DFT results

Ir(MeCp)(cod) adsorbed on Ir(111) precovered with 3.7 N per nm², 1.61 nm² cell, cod: 1,5-cyclooctadiene; rev-vdW-DF2 (remark: this method missed its lab check on clean surfaces); adsorption energy (negative values indicate binding): -1.35 eV; E$_{ads}$ − E$_{ads}$(clean surface), positive if weaker: -0.05 eV
B$_2$H$_6$ adsorbed on GaN(0001) with NH$_2$ on 3/4 of the top Ga atoms and NH$_3$ on the remaining 1/4, molecularly adsorbed at 0.95 per nm²; RPBE-D3//r2SCAN+rVV10 (remark: not checked against measurements; the slab has an unscreened polarization field); E$_{ads}$ (negative for stable adsorption): -0.26 eV
Rh(CH2CHCH2)(CO)2 adsorbed on Si-terminated MnP-type RhSi(011) (axes b < a < c) precovered with 3.8 N(CH3)2 per nm², 1.58 nm² cell; optB88-vdW//rev-vdW-DF2 (remark: the same calculation in rev-vdW-DF2 missed its lab check on clean surfaces); adsorption energy (negative values indicate binding): -2.15 eV; E$_{ads}$ − E$_{ads}$(clean surface), positive if weaker: 0.58 eV
InMe3 adsorbed on TiN(111), with a full layer of F in the places of the next N, molecularly adsorbed at 1.08 per nm²; r2SCAN+rVV10 (remark: not checked against measurements; an idealized termination); E$_{ads}$ (negative for stable adsorption): -0.53 eV
Ti(NMe2)4 adsorbed on fluorinated β-Ga2O3(010), with 2.9 terminal F and 8.7 bridging F per nm², molecularly adsorbed at 0.73 per nm²; RPBE-D3//r2SCAN+rVV10 (remark: not checked against measurements; the surface is metastable, as it has a lower form); E$_{ads}$ (negative for stable adsorption): -2.85 eV
WCl$_5$ adsorption on clean Ia-3 Y$_2$O$_3$(111), molecularly adsorbed at 0.52 per nm²; RPBE-D3//r2SCAN+rVV10 (remark: not checked against measurements); E$_{ads}$ (negative for stable adsorption): -3.77 eV
N2O adsorbed on Mo(110) precovered with 2.7 CH2CHCH2 per nm², 1.12 nm² cell; optB88-vdW//rev-vdW-DF2 (remark: the same calculation in rev-vdW-DF2 missed its lab check on clean surfaces; an adsorbed state may be short-lived; it may split as it lands); adsorption energy (negative values indicate binding): -3.24 eV
SiMe3(NMe2) adsorbed on AlN(0001), with OH on three in four of the top Al atoms and H2O on the rest, molecularly adsorbed at 1.00 per nm²; rev-vdW-DF2//r2SCAN+rVV10 (remark: not checked against measurements; the slab has an unscreened polarization field; the surface is metastable, as it has a lower form); E$_{ads}$ (negative for stable adsorption): -0.61 eV
Al(N(CH3)2)2(Me-amd) adsorbed on Al-terminated Ni2Al3(10-11), Me-amd: N,N'-dimethylacetamidinate; optB88-vdW//rev-vdW-DF2 (remark: the same calculation in rev-vdW-DF2 missed its lab check); adsorption energy (negative values indicate binding): -3.33 eV; E$_{form}$ using solid Al and CH$_4$, NH$_3$ and H$_2$ gases as references: 2.97 eV
MoO$_2$Cl$_2$ on the pristine SrO-terminated (001) surface of tetragonal SrTiO$_3$, molecularly adsorbed at 0.83 per nm²; RPBE-D3//r2SCAN+rVV10 (remark: not checked against measurements; the real surface's reconstruction is left out); E$_{ads}$ (negative for stable adsorption): -3.69 eV
Al(C2H5)3 adsorbed on Al-terminated Al3Ta(110) precovered with 8.6 CH3O per nm², 1.4 nm² cell; RPBE//rev-vdW-DF2 (remark: the same calculation in rev-vdW-DF2 missed its lab check on clean surfaces; the layer has a lower arrangement that the search missed); adsorption energy (negative values indicate binding): 0.37 eV
SiH$_3$CH$_3$(ads) on TaSi$_2$(10$\bar{1}$2) (Si-term., 7.9 CH$_3$/nm² preadsorbed), periodic surface cell of 1.53 square nanometres; rev-vdW-DF2 (remark: this method missed its lab check on clean surfaces; the surface itself rearranges; the layer rearranges into a lower form than its reference; an adsorbed state may be short-lived); adsorption energy (negative values indicate binding): -0.11 eV